Relaxed structures from a DFT study of an O vacancy near the interface of amorphous La2O3 on amorphous SiO2

They can include metastable forms and reference structures, such as a clean host or a free molecule. Learned potentials proposed many of the starting structures, and made any amorphous part.

A periodic cell (La72O247Si70), relaxed in HSE06:
389
Lattice="11 11 0 -11 11 0 0 0 26.0342" pbc="T T T"
Si 1.286 3.949 0.008
La 4.941 10.421 0.109
Si 1.388 14.845 0.059
La -6.047 10.477 0.194
O -5.28 8.077 0.303
O 5.631 8.073 0.269
O 0.988 8.23 0.315
O 0.97 19.128 0.341
La -9.626 11.919 0.433
La 1.363 11.839 0.499
O 7.45 10.808 0.588
O 2.675 3.426 0.738
O -3.548 10.708 0.688
La -2.284 3.044 0.764
O -1.005 11.409 0.848
O 10.009 11.416 0.832
La -2.223 13.931 0.773
O 2.744 14.322 0.849
O 0.084 3.297 0.866
La -0.677 6.52 0.88
O 0.133 14.242 0.881
La -0.672 17.381 0.883
O -7.985 10.476 1.088
O 3.055 10.459 1.12
La 2.82 17.915 1.349
La 2.813 7.055 1.378
O 6.162 14.269 1.53
O -2.185 5.015 2.18
O -2.217 15.865 2.184
O 0.916 6.18 2.528
La -3.756 8.914 2.523
La 7.347 9.027 2.495
O 5.433 10.583 2.462
O -1.53 19.031 2.495
O -1.465 8.347 2.586
O -5.646 10.444 2.552
O 0.922 17.027 2.564
La -4.502 5.293 2.818
O -2.52 13 2.845
O 4.187 5.78 2.914
O -9.646 11.999 2.866
O 8.678 13.093 2.869
La -4.437 16.435 2.888
O 4.126 16.651 2.92
O 1.309 11.902 2.958
La 2.887 3.845 3.228
La -0.967 11.003 3.305
La 10.17 11.165 3.294
La 2.738 14.784 3.35
O 2.745 19.172 3.339
O 2.735 8.315 3.381
La 6.414 12.56 3.425
La -7.988 10.459 3.452
La 3.176 10.633 3.489
La -4.679 12.375 3.53
O 6.416 7.545 4.038
O -4.605 7.429 4.085
O 4.128 13.189 4.082
La 0.227 18.518 4.142
La -1.242 3.919 4.167
La 0.229 7.586 4.202
La -1.398 14.863 4.234
O 8.072 10.249 4.34
O -3.123 10.253 4.373
O -7.097 13.242 4.411
O -4.036 4.052 4.556
O -4.006 15.184 4.619
O 0.569 20.805 4.654
O 1.121 3.77 4.752
O 0.312 9.827 4.905
O 0.988 14.615 4.873
La -6.987 7.062 4.95
La 4.025 7.181 4.951
O -0.924 12.627 5.031
O -0.687 1.689 5.061
La 1.55 1.661 5.628
O 3.646 5.014 5.641
O -0.938 5.766 5.617
O 3.564 15.863 5.596
O -0.978 16.747 5.622
O 6.443 12.439 5.729
O -4.603 12.482 5.782
La 1.202 12.493 5.784
O -7.915 10.672 5.96
O 2.997 10.73 5.988
O 1.791 18.312 6.041
O 1.81 7.369 6.072
La -3.663 8.526 6.119
La 7.375 8.569 6.102
La 5.355 14.433 6.167
La -5.662 14.511 6.202
La -2.51 11.953 6.528
La 8.593 11.971 6.456
La 1.474 5.153 6.739
La 1.412 16.1 6.754
O -5.798 8.13 6.885
O 5.23 8.21 6.857
La 1.348 20.457 6.94
La 1.339 9.436 7.05
O -2.228 3.062 7.563
O 7.361 10.328 7.623
O 10.482 10.795 7.617
O -2.266 14.054 7.591
O 1.513 2.774 7.676
La -2.189 5.563 7.717
O -3.679 10.278 7.662
La -6.182 10.539 7.721
La 4.855 10.557 7.717
O -0.443 11.007 7.703
O 1.445 13.749 7.738
La -2.222 16.539 7.737
O -2.248 7.854 7.814
O -2.352 18.812 7.851
O -4.712 4.9 8.04
O -4.733 15.914 8.102
O -6.016 13.009 8.293
O 4.994 13.012 8.269
O -0.069 5.245 8.577
O -0.103 16.23 8.6
O -8.258 9.941 8.657
O 2.807 9.925 8.682
O 2.921 5.424 8.839
O 2.903 16.399 8.826
La -6.171 6.765 9.032
La 4.859 6.792 9.042
La -0.423 2.886 9.195
La -1.718 9.725 9.169
La 9.243 9.68 9.159
La -0.454 13.85 9.237
La 7.035 13.916 9.209
La -3.995 13.914 9.258
La -7.838 13.963 9.367
La 3.148 13.951 9.358
O -5.878 9.144 9.815
O 5.193 9.143 9.814
O -2.12 12.336 10.03
O 8.939 12.358 10.003
O -2.402 4.485 10.094
O -2.42 15.461 10.138
La 1.182 6.111 10.419
La 1.156 17.1 10.428
O 0.037 8.486 10.484
O 0.014 19.435 10.518
O 1.165 3.705 10.72
O 1.156 14.689 10.736
La -8.113 9.832 10.866
La 2.91 9.84 10.889
O -8.359 12.236 10.895
O 2.65 12.233 10.904
O -4.862 6.577 11.078
O 6.137 6.57 11.107
O 3.204 7.28 11.125
O 3.189 18.261 11.118
O -2.526 9.804 11.415
O 8.468 9.82 11.434
O 6.531 13.41 11.521
O -6.83 14.799 11.519
O 4.168 14.809 11.495
O -4.483 13.388 11.565
La -4.638 8.841 11.673
La 6.376 8.839 11.704
La -2.968 5.338 12.068
La -2.967 16.328 12.105
La -2.472 12.141 12.209
La 8.554 12.152 12.174
O -6.138 10.537 12.437
O 4.853 10.532 12.43
Si -5.615 14.165 12.406
Si 5.394 14.177 12.367
La 2.007 2.597 12.555
O -0.312 6.254 12.616
La -0.731 8.732 12.632
La 2.009 13.597 12.562
O -0.32 17.234 12.644
La -0.733 19.726 12.648
La 4.258 6.086 12.764
La 4.247 17.088 12.761
O 0.025 1.488 12.987
O -9.454 9.7 13.04
O 1.535 9.715 13.028
O 0.02 12.49 13.008
O 6.013 15.449 13.139
O -2.166 3.384 13.217
O 1.96 5.045 13.214
O -4.994 15.437 13.172
O 1.965 16.043 13.23
O -2.811 7.569 13.347
O -2.18 14.364 13.253
O -6.39 13.082 13.39
O 4.629 13.092 13.356
O -2.805 18.561 13.368
Si -6.26 11.477 13.716
Si 4.736 11.492 13.695
Si 0.58 5.625 13.816
Si 0.58 16.608 13.837
O -5.313 7.688 13.857
O 5.697 7.663 13.888
O -1.485 10.698 13.973
O 9.514 10.711 13.967
Si -0.398 0.804 14.405
O 3.308 11.239 14.43
Si -0.4 11.794 14.419
Si -8.963 10.2 14.479
Si 2.04 10.212 14.463
O -7.674 11.199 14.463
Si -3.869 7.728 14.573
Si 7.142 7.721 14.598
O 6.069 11.334 14.629
Si -1.553 3.506 14.692
O -0.262 4.513 14.662
O -4.922 11.332 14.651
Si -1.549 14.488 14.721
O -0.246 15.477 14.675
O 0.957 6.846 14.882
O 0.941 17.821 14.918
O -10.132 11.109 15.18
O 0.866 11.092 15.191
O -1.055 2.058 15.258
O 2.532 8.906 15.305
O -1.063 13.035 15.288
O 3.53 6.366 15.402
O -8.515 8.898 15.351
O -3.647 9.138 15.363
O 7.352 9.145 15.362
O 3.52 17.367 15.414
O -2.726 4.099 15.669
O -3.59 6.585 15.695
Si 2.235 7.381 15.707
O -2.703 15.107 15.704
O -3.557 17.596 15.736
Si 2.217 18.365 15.742
Si -4.284 10.505 15.902
Si 6.7 10.511 15.882
O -5.338 15.787 16.201
O 5.634 15.764 16.165
Si -3.766 5.132 16.351
Si -3.736 16.142 16.393
Si 4.247 5.447 16.592
Si 4.229 16.425 16.588
O -3.168 11.387 16.68
O 7.805 11.404 16.657
O -5.496 10.206 16.928
O 5.478 10.213 16.897
O 3.133 4.333 16.963
O 3.106 15.317 16.959
O 2.084 7.374 17.319
O 2.086 18.336 17.358
O 0.967 2.934 17.69
O 4.475 6.458 17.834
O 0.963 13.91 17.757
O 4.479 17.415 17.843
O -3.419 5.146 17.947
O -1.101 1.352 18.05
Si -2.7 12.144 18.023
Si 8.294 12.145 17.998
O -3.389 16.148 17.992
O -1.095 12.335 18.136
Si 2.381 3.549 18.159
O -3.421 13.585 18.176
O 7.563 13.576 18.187
Si 2.383 14.544 18.183
Si 3.318 7.468 18.377
Si 5.196 9.885 18.443
Si 3.334 18.428 18.404
O -7.088 8.909 18.527
O 3.902 8.944 18.529
Si -5.809 9.872 18.467
O -7.622 13.355 18.58
O 3.41 13.378 18.607
Si -0.251 2.568 18.696
Si -0.24 13.549 18.786
O -1.243 3.841 18.865
Si -2.863 3.936 18.868
Si -2.865 14.921 18.913
O -1.246 14.813 18.972
O -4.5 9.16 19.142
O 6.513 9.153 19.08
O 4.862 11.252 19.241
O -6.183 11.234 19.256
O -3.144 11.344 19.34
O 7.91 11.312 19.313
O 1.981 4.526 19.397
O 1.992 15.535 19.41
O 2.819 6.966 19.799
Si -7.256 12.315 19.756
Si 3.786 12.321 19.766
O 2.876 17.936 19.844
Si -3.401 9.94 20.049
Si 7.624 9.902 20
O 0.35 2.169 20.151
O 9.05 9.161 20.23
O 0.395 13.166 20.235
O -1.96 9.224 20.265
O 2.46 11.54 20.255
O -8.583 11.551 20.267
O -3.35 4.06 20.402
O -3.411 15.009 20.436
Si 2.526 5.558 20.512
Si 2.526 16.538 20.556
O -6.617 13.211 20.948
O 3.907 4.891 21.022
Si -9.939 12.011 21.036
O 4.419 13.189 20.979
Si 1.141 11.998 21.087
O 3.858 15.835 21.126
O 0.017 21.796 21.115
O 0.324 8.201 21.206
O 0.084 10.793 21.158
O 0.359 19.211 21.209
Si -0.73 9.418 21.326
Si -0.738 20.389 21.305
O -4.14 10.229 21.448
O 6.884 10.171 21.401
O 1.528 5.949 21.737
Si -6.631 14.571 21.809
O 1.502 16.942 21.752
Si 4.421 14.532 21.872
Si -3.519 3.822 21.984
Si -3.584 14.812 22.025
Si 1.361 7.503 22.242
O 2.878 8.127 22.215
Si 1.36 18.494 22.268
O 2.884 19.093 22.26
O -5.167 14.833 22.409
O 5.906 14.859 22.361
O 1.528 1.567 22.48
O 1.689 12.509 22.522
O 8.047 13.375 22.484
O -3.017 13.386 22.579
O -1.437 20.392 22.749
O -2.826 5.012 22.806
O -1.428 9.453 22.769
O -2.906 16.03 22.816
Si -4.695 10.125 22.928
Si 6.343 10.101 22.886
O 4.787 9.708 23.045
O 3.375 3.402 23.075
O -6.241 9.702 23.086
O 3.543 14.292 23.211
Si 3.893 8.404 23.423
Si -7.113 8.385 23.476
O 6.429 11.551 23.593
O 0.858 7.805 23.743
O 7.191 9.025 23.738
O -4.653 11.567 23.664
Si -8.656 13.267 23.69
O -6.067 7.22 23.837
O 4.909 7.215 23.791
O -3.809 9.066 23.76
Si 2.505 13.14 23.781
O 0.84 18.783 23.764
Si -2.229 8.728 23.94
Si 7.594 12.665 23.883
Si -2.228 19.7 23.948
O -1.991 7.153 23.975
Si -3.489 12.676 23.972
O -1.996 18.123 24.047
Si -2.665 5.698 24.259
Si -2.712 16.678 24.287
O 1.263 3.066 24.608
O 8.837 11.887 24.592
O 0.988 10.375 24.747
O -2.257 11.879 24.68
O -7.71 12.455 24.712
O 1.398 13.922 24.69
O -7.945 8.671 24.844
O 3.07 8.725 24.794
O -10.025 10.327 24.803
O 3.421 12.299 24.809
Si 1.371 8.861 24.93
O 7.011 13.724 24.915
O -4.098 5.986 24.987
O -4.072 13.731 25.017
O -4.142 16.988 25.009
Si 1.357 19.812 24.98
O -1.763 4.935 25.306
Si -5.449 6.835 25.312
Si 5.488 6.822 25.283
O -1.821 15.861 25.303
O -1.778 9.307 25.375
O 9.21 9.329 25.363
La -6.282 14.489 25.54
La 4.894 14.472 25.732
O 1.288 5.524 25.889
O 4.486 5.739 25.934
Si -2.149 10.797 25.943
Si 8.88 10.846 25.885
O 1.39 16.414 25.896
O 4.58 16.745 25.997

A periodic cell (La72O247Si70, charge -1, net moment 1 μB), relaxed in HSE06:
389
Lattice="11 11 0 -11 11 0 0 0 26.0342" pbc="T T T"
La 4.965 10.429 0.025
O 1.279 16.468 0.013
O 4.485 16.823 -0.002
Si 1.233 3.953 0.167
O 5.648 8.094 0.199
La -6.051 10.52 0.217
Si 1.35 14.901 0.234
O -5.193 8.073 0.307
O 0.991 8.219 0.325
O 0.867 19.202 0.293
La -9.646 11.847 0.429
O 7.408 10.848 0.514
La 1.362 11.821 0.502
La -2.383 3.065 0.73
O -3.56 10.797 0.725
O -1.014 11.458 0.826
O 9.962 11.452 0.768
La -2.273 14.014 0.791
O 2.668 3.557 0.878
La -0.806 6.609 0.861
La -0.802 17.552 0.921
O 0.038 3.295 1.038
O 3.096 10.468 1.038
O 2.757 14.426 0.952
O -8.007 10.358 1.061
O 0.121 14.258 1.083
La 2.686 6.849 1.414
O 6.063 14.333 1.42
La 2.687 18.029 1.388
O -2.282 5.075 2.09
O -2.255 16.006 2.167
O 5.441 10.643 2.408
La -3.751 8.967 2.54
La 7.287 9.118 2.514
O -5.667 10.393 2.545
O 0.634 6.029 2.589
O -1.466 8.383 2.573
O 0.648 17.066 2.644
O -1.482 19.323 2.598
La -4.572 5.484 2.676
O -9.753 11.844 2.761
O 8.601 13.15 2.824
O 4.187 5.873 2.923
O 1.28 11.616 2.887
O -2.476 13.106 2.863
O 4.149 17.036 2.904
La -4.433 16.449 3.031
La 10.106 11.148 3.239
La -0.942 11.034 3.291
La 3.337 3.7 3.376
O 2.533 8.21 3.383
La -7.94 10.498 3.441
La 3.248 10.497 3.383
La 6.36 12.707 3.423
La 3.303 14.912 3.414
O 2.46 19.215 3.395
La -4.617 12.396 3.546
La -0.718 3.998 3.746
La -0.735 14.998 3.867
O 6.335 7.675 4.007
O -5.283 14.668 3.959
O -4.491 7.471 4.137
O 5.852 14.98 4.121
La 0.21 7.586 4.248
O -3.125 10.354 4.343
O 3.811 12.843 4.257
La 0.252 18.635 4.254
O 7.994 10.341 4.384
O -7.359 12.696 4.482
O 1.414 3.669 4.702
O 1.441 14.674 4.688
O -0.664 1.826 4.913
O -0.605 12.794 4.924
O 0.508 21.032 4.941
La 3.99 7.228 4.987
La -6.956 7.371 5.046
O 0.004 9.785 5.105
O -0.826 5.592 5.492
La 1.609 12.521 5.529
La 1.504 1.542 5.58
O -0.624 16.599 5.555
O 3.753 5.04 5.692
O 6.674 12.855 5.676
O 3.715 16.133 5.66
O -4.345 12.712 5.777
O -7.559 9.924 5.893
O 3.035 10.424 5.927
O 1.794 7.336 6.141
La -3.445 8.527 6.136
La 7.41 8.524 6.091
O 1.821 18.377 6.198
La 8.651 12.017 6.325
La -5.535 14.58 6.337
La 5.331 14.567 6.348
La -2.268 12.019 6.365
La 1.595 5.048 6.735
La 1.573 16.084 6.719
O 5.286 8.135 6.915
O -5.522 8.026 7.008
La 1.455 20.488 7.035
La 1.291 9.448 7.075
O 1.692 2.68 7.605
O -3.465 10.33 7.598
O 7.45 10.34 7.562
O 1.741 13.681 7.573
O -2.09 2.995 7.671
La -2.018 5.491 7.741
La -6.037 10.424 7.72
O -2.103 14.005 7.666
La -2.041 16.511 7.689
O -2.06 18.858 7.705
O -2.002 7.844 7.806
La 4.859 10.398 7.8
O 10.603 11.216 7.812
O -0.372 11.249 7.887
O -4.577 4.867 7.992
O -4.627 15.896 8.136
O 5.113 12.928 8.307
O -5.85 12.961 8.319
O 0.044 5.092 8.567
O -8.175 10.378 8.629
O 0.038 16.109 8.56
O 2.786 9.983 8.698
O 3.015 5.237 8.859
O 3.054 16.25 8.852
La -0.256 2.508 9.03
La -6.048 6.67 9.025
La -0.242 13.552 9.035
La 4.915 6.669 9.051
La 9.322 9.785 9.116
La -1.657 9.826 9.203
La 7.168 13.855 9.247
La -3.828 13.896 9.286
La -7.74 13.696 9.377
La 3.254 13.787 9.379
O 5.212 9.048 9.766
O -5.902 9.077 9.773
O -2.491 4.6 10.108
O 8.966 12.325 10.084
O -1.992 12.354 10.127
O -2.454 15.615 10.137
La 1.295 5.805 10.427
La 1.265 16.876 10.402
O 0.227 19.733 10.467
O 0.203 8.817 10.563
O 1.216 3.506 10.688
O 1.219 14.56 10.681
La -8.214 9.768 10.819
La 2.699 9.715 10.897
O 2.618 12.129 10.933
O -8.326 12.124 11.017
O -4.863 6.564 11.119
O 3.19 7.177 11.11
O 3.191 18.187 11.095
O 6.122 6.561 11.153
O -2.541 9.806 11.42
O 8.492 9.772 11.371
O 6.545 13.344 11.548
O -6.822 14.739 11.511
O 4.184 14.751 11.504
O -4.449 13.348 11.572
La -4.656 8.841 11.667
La 6.36 8.838 11.68
La -2.95 5.34 12.099
La -2.943 16.345 12.116
La 8.565 12.118 12.231
La -2.428 12.143 12.267
O -6.179 10.473 12.446
O 4.775 10.452 12.437
Si -5.596 14.126 12.396
Si 5.408 14.125 12.383
La 2.031 2.532 12.593
O -0.351 6.239 12.601
La -0.717 8.752 12.646
La 2.025 13.532 12.557
O -0.325 17.237 12.586
La -0.683 19.741 12.574
La 4.267 17.057 12.742
La 4.291 6.059 12.766
O 0.033 1.439 13.023
O 1.919 5.019 13.14
O -9.442 9.684 13.061
O 1.514 9.695 13.126
O 0.047 12.465 13.082
O -2.163 3.344 13.233
O -4.991 15.402 13.169
O 6.015 15.399 13.157
O 1.935 16.013 13.153
O -2.174 14.354 13.279
O -2.827 7.613 13.351
O -6.364 13.041 13.386
O 4.622 13.033 13.354
O -2.79 18.609 13.377
Si -6.267 11.436 13.707
Si 4.715 11.429 13.688
Si 0.557 5.605 13.783
Si 0.57 16.604 13.782
O -5.332 7.686 13.862
O 5.702 7.666 13.893
O -1.463 10.681 14.044
O 9.531 10.656 13.994
Si -0.388 0.757 14.438
Si -8.947 10.178 14.496
Si 2.043 10.194 14.546
O -7.676 11.198 14.485
O 3.321 11.205 14.496
Si -0.382 11.781 14.493
Si -3.887 7.728 14.575
Si 7.149 7.73 14.6
O -4.925 11.28 14.64
O 6.081 11.275 14.585
Si -1.545 3.472 14.703
O -0.263 4.493 14.656
Si -1.538 14.49 14.741
O -0.254 15.503 14.662
O 0.959 17.824 14.847
O 0.96 6.819 14.852
O -10.123 11.065 15.22
O -1.046 2.025 15.277
O -8.47 8.869 15.347
O 0.881 11.087 15.283
O -1.045 13.046 15.331
O 3.515 6.32 15.401
O 2.529 8.875 15.374
O -3.686 9.101 15.437
O 7.329 9.12 15.439
O 3.507 17.31 15.396
O -2.719 4.065 15.685
O -3.596 6.542 15.651
Si 2.222 7.337 15.71
O -2.693 15.097 15.733
O -3.557 17.574 15.713
Si 2.222 18.337 15.703
Si -4.303 10.496 15.921
Si 6.692 10.516 15.887
O 5.625 15.731 16.168
O -5.345 15.763 16.193
Si -3.773 5.106 16.334
Si -3.745 16.133 16.388
Si 4.238 5.41 16.594
O 7.803 11.44 16.621
Si 4.215 16.386 16.584
O -3.179 11.396 16.669
O 5.466 10.305 16.924
O 3.132 4.289 16.977
O -5.511 10.266 16.972
O 3.103 15.268 16.967
O 2.058 7.293 17.323
O 2.06 18.299 17.317
O 0.919 2.955 17.718
O 4.463 6.425 17.833
O 0.909 13.912 17.759
O 4.45 17.395 17.828
O -3.438 5.163 17.933
Si -2.745 12.151 18.024
Si 8.26 12.169 17.98
O -3.426 16.156 17.995
O -1.138 1.374 18.084
Si 2.346 3.549 18.181
O -1.142 12.336 18.168
O -3.466 13.592 18.175
O 7.525 13.597 18.178
Si 2.34 14.522 18.184
Si 3.305 7.44 18.362
Si 5.15 9.897 18.444
Si 3.302 18.418 18.366
O -7.128 8.903 18.476
O 3.873 8.927 18.453
Si -5.861 9.885 18.49
O -7.691 13.344 18.642
O 3.325 13.332 18.641
Si -0.294 2.591 18.733
Si -0.29 13.561 18.799
O -1.296 3.856 18.912
Si -2.915 3.955 18.872
Si -2.916 14.928 18.919
O -1.296 14.823 18.982
O 6.464 9.149 19.074
O -4.569 9.161 19.187
O -6.269 11.217 19.315
O 4.766 11.215 19.304
O -3.223 11.348 19.327
O 7.833 11.32 19.27
O 1.949 4.559 19.391
O 1.951 15.539 19.389
O 2.829 6.978 19.806
Si -7.324 12.313 19.825
Si 3.706 12.304 19.824
O 2.829 17.951 19.809
Si 7.591 9.909 19.968
Si -3.464 9.961 20.071
O 0.312 2.205 20.188
O 9.035 9.198 20.182
O -2.019 9.257 20.293
O 0.343 13.193 20.251
O -3.457 4.096 20.387
O -8.648 11.561 20.36
O 2.386 11.551 20.371
O -3.476 15.011 20.437
Si 2.489 5.58 20.518
Si 2.482 16.554 20.522
O -6.684 13.214 21.012
O 4.35 13.205 21.009
Si 0.996 1.056 21.108
O 3.846 4.891 21.055
O 3.825 15.865 21.085
O 0.273 8.245 21.216
O -0.011 10.843 21.231
Si 1.051 12.044 21.157
O 0.351 19.265 21.168
O -0.059 21.85 21.176
Si -0.775 20.414 21.29
Si -0.795 9.446 21.364
O 6.875 10.179 21.377
O -4.188 10.277 21.472
O 1.466 5.979 21.716
O 1.445 16.958 21.706
Si -6.694 14.584 21.863
Si 4.34 14.567 21.873
Si -3.603 3.85 21.971
Si -3.639 14.812 22.03
Si 1.309 7.529 22.241
O 2.823 8.148 22.187
Si 1.325 18.51 22.228
O 2.863 19.072 22.243
O 7.983 13.403 22.435
O -5.219 14.849 22.432
O 5.825 14.872 22.386
O 1.445 1.65 22.545
O 1.54 12.613 22.593
O -3.083 13.377 22.568
O -1.504 20.349 22.712
O -2.903 5.044 22.782
O -1.492 9.429 22.805
Si 6.292 10.126 22.845
O -2.924 16.009 22.818
Si -4.765 10.163 22.944
O 4.737 9.73 22.977
O 3.315 3.445 23.138
O -6.306 9.72 23.075
O 3.407 14.397 23.187
Si 3.856 8.422 23.381
Si -7.151 8.385 23.47
O 6.36 11.583 23.537
O 4.886 7.242 23.734
O 7.129 9.072 23.731
O -4.729 11.601 23.686
O 0.783 18.78 23.718
Si 2.287 2.308 23.767
O -6.077 7.248 23.845
O 0.823 7.802 23.751
O -3.88 9.115 23.788
Si 7.545 12.676 23.831
Si 2.396 13.251 23.826
Si 8.7 8.706 23.93
O -2.12 7.167 24.048
Si -2.313 8.748 23.985
Si -3.538 12.689 23.978
O -2.102 18.131 24.051
Si -2.751 5.68 24.263
Si -2.779 16.669 24.294
O 8.791 11.877 24.503
O -10.048 10.342 24.705
O -2.3 11.877 24.653
O -7.745 12.475 24.747
O 1.23 3.058 24.759
O -8.009 8.634 24.823
O 3.05 8.744 24.754
O 0.953 10.364 24.759
O 3.365 12.401 24.791
O 1.342 14.007 24.823
Si 1.362 8.855 24.941
O 6.969 13.73 24.869
Si 1.3 19.826 24.921
O -4.206 5.884 24.989
O -4.093 13.755 25.024
O -4.243 16.927 24.961
Si 5.428 6.834 25.244
O -1.811 4.918 25.272
Si -5.489 6.849 25.333
O 9.174 9.339 25.333
O -1.857 15.906 25.325
O -1.843 9.329 25.413
La -6.303 14.52 25.573
La 4.842 14.547 25.638
Si 8.841 10.869 25.825
O 4.366 5.795 25.866
O 1.156 5.516 25.955
Si -2.177 10.845 25.953
